- Mo(110), with half a layer of O in threefold hollows (2×1), butanethiol adsorbed, 1.12 nm² cell: r2SCAN+rVV10 shift in the slab cell's dipole moment caused by adsorption (positive end towards vacuum counted as positive) 0.66 e Å, work function change upon adsorption -1.06 eV, ZPE correction to E_ads 0.03 eV, entropy change on adsorption (harmonic approximation, 250 °C, 1 bar) -185 J/(mol K)
- Ru (0001), bare, dicobalt hexacarbonyl tert-butylacetylene adsorbed, 1.01 nm² surface unit cell: r2SCAN+rVV10 (remark: the adsorbed molecule has a nearly broken bond) shift in the slab cell's dipole moment caused by adsorption (positive end towards vacuum counted as positive) 0.00 e Å, work function change upon adsorption -0.06 eV, ZPE correction to E_ads -0.15 eV, entropy change on adsorption (harmonic approximation, 250 °C, 1 bar) -293 J/(mol K)
- Cu (111), bare, (cyclopentadienyl)tris(dimethylamido)hafnium adsorbed, 0.88 nm² surface unit cell: r2SCAN+rVV10 (remark: crowded by its periodic images) shift in the slab cell's dipole moment caused by adsorption (positive end towards vacuum counted as positive) 0.93 e Å, work function change upon adsorption -1.90 eV, ZPE correction to E_ads 0.03 eV, entropy change on adsorption (harmonic approximation, 250 °C, 1 bar) -258 J/(mol K)
- methylated a-SiO₂ (SiOCH model) with 2.8 Si-CH₃ and 1.4 OH per nm², (1-ethyl-1,4-cyclohexadiene)(ethylbenzene)ruthenium adsorbed, 1.45 nm² surface unit cell: r2SCAN+rVV10 (remark: one patch of a glass that a learned potential made; the slab may have a lower form) shift in the slab cell's dipole moment caused by adsorption (positive end towards vacuum counted as positive) 0.22 e Å, ZPE correction to E_ads 0.04 eV, entropy change on adsorption (harmonic approximation, 250 °C, 1 bar) -201 J/(mol K)
- hydroxylated monoclinic HfO2(-111), with 2.3 terminal OH and 2.3 bridging OH per nm², (dimethylamino)trimethylsilane adsorbed, 1.31 nm² cell: r2SCAN+rVV10 shift in the slab cell's dipole moment caused by adsorption (positive end towards vacuum counted as positive) 0.42 e Å, ZPE correction to E_ads 0.12 eV, entropy change on adsorption (harmonic approximation, 250 °C, 1 bar) -225 J/(mol K)
- H-capped silicon (100)-(2×1) surface, one H on each atom of the dimers, bis(cyclopentadienyl)dimethylhafnium adsorbed, 1.18 nm² surface unit cell: r2SCAN+rVV10 shift in the slab cell's dipole moment caused by adsorption (positive end towards vacuum counted as positive) 0.07 e Å, ZPE correction to E_ads 0.01 eV, entropy change on adsorption (harmonic approximation, 250 °C, 1 bar) -183 J/(mol K)
- amorphous Si3N4 with 4.3 NH2 and 4.3 NH per nm², tricarbonyl(trimethylenemethane)ruthenium adsorbed, 1.16 nm² cell: r2SCAN+rVV10 (remark: one patch of a glass that a learned potential made; the slab has a lower form) shift in the slab cell's dipole moment caused by adsorption (positive end towards vacuum counted as positive) -0.26 e Å, ZPE correction to E_ads 0.02 eV, entropy change on adsorption (harmonic approximation, 250 °C, 1 bar) -174 J/(mol K)
- amorphous Ta2O5 with 4.7 OH per nm², (1-ethyl-1,4-cyclohexadiene)(ethylbenzene)ruthenium adsorbed, 1.27 nm² cell: r2SCAN+rVV10 (remark: one patch of a glass that a learned potential made; the slab has a lower form) shift in the slab cell's dipole moment caused by adsorption (positive end towards vacuum counted as positive) 0.03 e Å, ZPE correction to E_ads 0.04 eV, entropy change on adsorption (harmonic approximation, 250 °C, 1 bar) -203 J/(mol K)
- amorphous Al2O3 with 7.2 OH per nm², (1-ethyl-1,4-cyclohexadiene)(ethylbenzene)ruthenium adsorbed, 1.11 nm² cell: r2SCAN+rVV10 (remark: one patch of a glass that a learned potential made; the slab has a lower form) shift in the slab cell's dipole moment caused by adsorption (positive end towards vacuum counted as positive) 0.13 e Å, ZPE correction to E_ads 0.04 eV, entropy change on adsorption (harmonic approximation, 250 °C, 1 bar) -205 J/(mol K)
- O-covered TiN(111) (1 ML O in the sites the next N layer would occupy), 1/3 of the O carrying H, tricarbonyl(cycloheptatriene)molybdenum adsorbed, 0.93 nm² surface unit cell: r2SCAN+rVV10 shift in the slab cell's dipole moment caused by adsorption (positive end towards vacuum counted as positive) 0.19 e Å, work function change upon adsorption -0.38 eV, ZPE correction to E_ads 0.03 eV, entropy change on adsorption (harmonic approximation, 250 °C, 1 bar) -198 J/(mol K)
- W (110), bare, trichloro(cyclopentadienyl)hafnium adsorbed, 1.13 nm² surface unit cell: r2SCAN+rVV10 (remark: the adsorbed molecule has a nearly broken bond) shift in the slab cell's dipole moment caused by adsorption (positive end towards vacuum counted as positive) 0.58 e Å, work function change upon adsorption -0.94 eV, ZPE correction to E_ads 0.00 eV, entropy change on adsorption (harmonic approximation, 250 °C, 1 bar) -199 J/(mol K)
- H-capped germanium (100)-(2×1) surface, one H on each atom of the dimers, SiH4 adsorbed, 1.28 nm² surface unit cell: r2SCAN+rVV10 shift in the slab cell's dipole moment caused by adsorption (positive end towards vacuum counted as positive) 0.00 e Å, ZPE correction to E_ads 0.04 eV, entropy change on adsorption (harmonic approximation, 250 °C, 1 bar) -103 J/(mol K)
- disordered RuO2 layer on Ru(0001), with 3.8 OH per nm² (a model of ruthenium's native oxide), MoF6 adsorbed, 1.57 nm² cell: r2SCAN+rVV10 (remark: a structure isn't fully relaxed; one patch of a glass that a learned potential made; the reference surface relaxed to a lower form) shift in the slab cell's dipole moment caused by adsorption (positive end towards vacuum counted as positive) -0.62 e Å, work function change upon adsorption 0.71 eV, ZPE correction to E_ads 0.02 eV, entropy change on adsorption (harmonic approximation, 250 °C, 1 bar) -177 J/(mol K)
- a-MoO₃ surface (4.1 OH nm⁻²) representing the native oxide of molybdenum, HfCl4 adsorbed, 1.46 nm² surface unit cell: r2SCAN+rVV10 (remark: one patch of a glass that a learned potential made) shift in the slab cell's dipole moment caused by adsorption (positive end towards vacuum counted as positive) -0.23 e Å, ZPE correction to E_ads 0.04 eV, entropy change on adsorption (harmonic approximation, 250 °C, 1 bar) -179 J/(mol K)
- bare Si₀.₅Ge₀.₅(100) in the p(2×2) buckled-dimer reconstruction, B2H6 adsorbed, 1.22 nm² surface unit cell: r2SCAN+rVV10 (remark: one random arrangement of the alloy) shift in the slab cell's dipole moment caused by adsorption (positive end towards vacuum counted as positive) 0.22 e Å, ZPE correction to E_ads 0.01 eV, entropy change on adsorption (harmonic approximation, 250 °C, 1 bar) -133 J/(mol K)
- AlN(0001) with 75% of the surface Al atoms bearing NH₂ and 25% bearing NH₃, (dimethylamino)trimethylsilane adsorbed, 1.00 nm² surface unit cell: r2SCAN+rVV10 (remark: the polar slab has an unscreened field) shift in the slab cell's dipole moment caused by adsorption (positive end towards vacuum counted as positive) 0.10 e Å, ZPE correction to E_ads 0.03 eV, entropy change on adsorption (harmonic approximation, 250 °C, 1 bar) -177 J/(mol K)
- bare TiC(100) surface, MoF6 adsorbed, 1.21 nm² surface unit cell: r2SCAN+rVV10 shift in the slab cell's dipole moment caused by adsorption (positive end towards vacuum counted as positive) -0.93 e Å, work function change upon adsorption 1.42 eV, ZPE correction to E_ads 0.04 eV, entropy change on adsorption (harmonic approximation, 250 °C, 1 bar) -198 J/(mol K)
- bare C54 TiSi₂(001) surface, butanethiol adsorbed, 1.57 nm² surface unit cell: r2SCAN+rVV10 (remark: the slab has a lower form) shift in the slab cell's dipole moment caused by adsorption (positive end towards vacuum counted as positive) 0.54 e Å, work function change upon adsorption -0.63 eV, ZPE correction to E_ads 0.03 eV, entropy change on adsorption (harmonic approximation, 250 °C, 1 bar) -186 J/(mol K)
- wz-CoO(0001) with 5.7 bridging OH nm⁻², as a model of the native oxide on cobalt, acetylacetone (enol) adsorbed, 1.40 nm² surface unit cell: r2SCAN+rVV10 shift in the slab cell's dipole moment caused by adsorption (positive end towards vacuum counted as positive) 0.53 e Å, ZPE correction to E_ads 0.04 eV, entropy change on adsorption (harmonic approximation, 250 °C, 1 bar) -181 J/(mol K)